Calculated properties

formula & symmetry & functional & total magnetic moment per atom [Bohr magnetons per atom] \\
\hline
InNi₆Po₂ & No. 107 & r2SCAN & 0.00 \\